{"formula": "homogeneous gas reaction in which HfF4 and SiH2Cl2 swap ligands to yield HfClF3 and SiH2ClF", "xc": "transition-state theory with Eckart tunneling on CCSD(T)//ωB97X-D3(BJ)", "remark": "not checked against measurements; its basis overbinds saddles with such heavy atoms, so the barrier is probably too low", "decadic logarithm of the reaction rate constant in cm³ per molecule per second at 100 °C in the high-pressure limit": -18.6, "decadic logarithm of the reaction rate constant in cm³ per molecule per second at 200 °C in the high-pressure limit": -17.7, "decadic logarithm of the reaction rate constant in cm³ per molecule per second at 300 °C in the high-pressure limit": -17.1, "decadic logarithm of the reaction rate constant in cm³ per molecule per second at 400 °C in the high-pressure limit": -16.6}
{"formula": "homogeneous gas reaction MoOCl3 + SiCl2 → MoO(SiCl3)Cl2 (bond insertion)", "xc": "transition-state theory with Eckart tunneling on PW6B95-D3(BJ)//ωB97X-D3(BJ)", "remark": "the same calculation in ωB97M-V missed its lab check on rates; in ωB97M-V at 300 °C it's limited by collisions, so only an upper bound; overstated, as the saddle lies below the reactants; may be far slower at low pressure", "decadic logarithm of the reaction rate constant in cm³ per molecule per second at 100 °C in the high-pressure limit": -9.6, "decadic logarithm of the reaction rate constant in cm³ per molecule per second at 200 °C in the high-pressure limit": -9.5, "decadic logarithm of the reaction rate constant in cm³ per molecule per second at 300 °C in the high-pressure limit": -9.5, "decadic logarithm of the reaction rate constant in cm³ per molecule per second at 400 °C in the high-pressure limit": -9.4}
{"formula": "gas-phase abstraction Ru(dmbd)(CO)3 + OH → Ru(CH3C(CH2)C(CH2)CH2)(CO)3 + H2O", "case": "dmbd: 2,3-dimethylbutadiene", "xc": "transition-state theory with Eckart tunneling on PW6B95-D3(BJ)//ωB97X-D3(BJ)", "remark": "not checked against measurements", "decadic logarithm of the reaction rate constant in cm³ per molecule per second at 100 °C in the high-pressure limit": -11.5, "decadic logarithm of the reaction rate constant in cm³ per molecule per second at 200 °C in the high-pressure limit": -11.8, "decadic logarithm of the reaction rate constant in cm³ per molecule per second at 300 °C in the high-pressure limit": -11.9, "decadic logarithm of the reaction rate constant in cm³ per molecule per second at 400 °C in the high-pressure limit": -12.0}
{"formula": "the gas-phase ligand exchange WF6 + Al(N(CH3)2)3 → W(N(CH3)2)F5 + Al(N(CH3)2)2F", "xc": "transition-state theory with Eckart tunneling on r²SCAN-D4//ωB97X-D3(BJ)", "remark": "not checked against measurements; overstated, as the saddle lies below the reactants", "decadic logarithm of the reaction rate constant in cm³ per molecule per second at 100 °C in the high-pressure limit": -12.7, "decadic logarithm of the reaction rate constant in cm³ per molecule per second at 200 °C in the high-pressure limit": -13.2, "decadic logarithm of the reaction rate constant in cm³ per molecule per second at 300 °C in the high-pressure limit": -13.4, "decadic logarithm of the reaction rate constant in cm³ per molecule per second at 400 °C in the high-pressure limit": -13.6}
{"formula": "homogeneous gas reaction in which HfI4 and Si2H6 swap ligands to yield HfHI3 and SiH3SiH2I", "xc": "transition-state theory with Eckart tunneling on CCSD(T)//ωB97X-D3(BJ)", "remark": "not checked against measurements; its basis overbinds saddles with such heavy atoms, so the barrier is probably too low", "decadic logarithm of the reaction rate constant in cm³ per molecule per second at 100 °C in the high-pressure limit": -27.9, "decadic logarithm of the reaction rate constant in cm³ per molecule per second at 200 °C in the high-pressure limit": -25.1, "decadic logarithm of the reaction rate constant in cm³ per molecule per second at 300 °C in the high-pressure limit": -23.2, "decadic logarithm of the reaction rate constant in cm³ per molecule per second at 400 °C in the high-pressure limit": -21.9}
{"formula": "gas-phase reaction MoF6 + Si(NH2)(OSiH3)3 → Mo(NH2)F5 + SiF(OSiH3)3", "case": "second reactant: a molecular model of an amino group on oxide; surface modeled: silicon oxynitride", "xc": "transition-state theory with Eckart tunneling on ωB97M-V//ωB97X-D3(BJ)", "remark": "not checked against measurements", "decadic logarithm of the reaction rate constant in cm³ per molecule per second at 100 °C in the high-pressure limit": -19.5, "decadic logarithm of the reaction rate constant in cm³ per molecule per second at 200 °C in the high-pressure limit": -19.0, "decadic logarithm of the reaction rate constant in cm³ per molecule per second at 300 °C in the high-pressure limit": -18.7, "decadic logarithm of the reaction rate constant in cm³ per molecule per second at 400 °C in the high-pressure limit": -18.5}
{"formula": "protolytic elimination of CH4 from Si(CH3)4 + HCl to form SiCl(CH3)3 in the gas phase", "xc": "transition-state theory with Eckart tunneling on r²SCAN-D4//ωB97X-D3(BJ)", "remark": "the same calculation in ωB97M-V missed its lab check on rates", "decadic logarithm of the reaction rate constant in cm³ per molecule per second at 100 °C in the high-pressure limit": -32.1, "decadic logarithm of the reaction rate constant in cm³ per molecule per second at 200 °C in the high-pressure limit": -28.0, "decadic logarithm of the reaction rate constant in cm³ per molecule per second at 300 °C in the high-pressure limit": -25.3, "decadic logarithm of the reaction rate constant in cm³ per molecule per second at 400 °C in the high-pressure limit": -23.4}
{"formula": "protolytic elimination of HI from TiI4 + N2H4 to form Ti(NH2NH)I3 in the gas phase", "xc": "transition-state theory with Eckart tunneling on CCSD(T)//ωB97X-D3(BJ)", "remark": "the same calculation in ωB97M-V missed its lab check on rates; overstated, as the saddle lies below the reactants; its basis overbinds saddles with such heavy atoms, so the barrier is probably too low", "decadic logarithm of the reaction rate constant in cm³ per molecule per second at 100 °C in the high-pressure limit": -12.8, "decadic logarithm of the reaction rate constant in cm³ per molecule per second at 200 °C in the high-pressure limit": -13.2, "decadic logarithm of the reaction rate constant in cm³ per molecule per second at 300 °C in the high-pressure limit": -13.3, "decadic logarithm of the reaction rate constant in cm³ per molecule per second at 400 °C in the high-pressure limit": -13.5}